## hexagonal ZnTiO3, Ir incorporated on the Zn sublattice, 1-in-14 replacement
r²SCAN results
net spin magnetisation per cell: 1 Bohr magnetons
largest single-site spin moment (m_max): 0.114 Bohr magnetons